DFT results

Task: estimate the r²SCAN+rVV10 result for polar orthorhombic ZrO2 (space group Pca2_1) with 3.12% of the cations replaced by Y and 3.12% by Ta (stress-free, one SQS (Zr30YTaO64), homogeneous switching, polar layers become spacers and spacers become polar) (remark: not checked against measurements; the band's highest image may be no saddle; another path to the same state is lower).
Answer: transition-state energy for polarization switching, relative to the initial polar state 102.3 meV per formula unit

Q: What does DFT (PBEsol) give for Y-doped polar orthorhombic ZrO2 (Pca2₁) with Y on 12.5% of cation sites, compensating vacancies on 3.12% of O sites, and the dopants filling adjacent cation planes normal to b in turn (stress-free Zr28Y4O62 supercell, uniform ferroelectric switching through the tetragonal phase) (remark: not checked against measurements; the polar phase is strongly distorted; includes an atom's hop to another site)?
A: The transition-state energy for polarization switching, relative to the initial polar state is 10.5 meV per formula unit and the energy difference between the reversed and initial states at fixed dopant positions is 0.0 meV per formula unit.

Q: What does DFT (PBEsol) give for polar orthorhombic (Pca21) ZrO2 with Ca on 3.12% of the cation sites and compensating vacancies on 1.56% of the O sites ((001) film with εxx = εyy = -1% in the film plane, one Zr31CaO63 SQS supercell, homogeneous reversal via space group Pbcm, O atoms traversing the cation planes) (remark: not checked against measurements)?
A: The transition-state energy for polarization switching, relative to the initial polar state is 136.5 meV per formula unit, the energy difference between the reversed and initial states at fixed dopant positions is -0.1 meV per formula unit and the switched charge density along c divided by two (Ps) is 64.6 μC cm⁻².

Task: estimate the DFT (PBEsol) result for wurtzite AlN alloyed with Sc at 16.7% of the cation sites ((0001)-oriented film at -2% biaxial strain, single Al40Sc8N48 special quasirandom structure, lowest unconstrained polarization-switching path found for 48 formula units) (remark: not checked against measurements).
Answer: transition-state energy for polarization switching, relative to the initial polar state 85.4 meV per formula unit